Simulation summary

Within r²SCAN, Ruddlesden-Popper Ba2SnO4 in I4/mmm (-1% uniaxial strain along [001]) is found to have a computed smallest direct gap of 3.828 eV.
Ca2Cu3Ga in Cm was studied in PBEsol+D3(BJ) (remark: doubtful: it includes the strain energy of another functional's geometry), where its formation energy equals -0.2 eV/atom.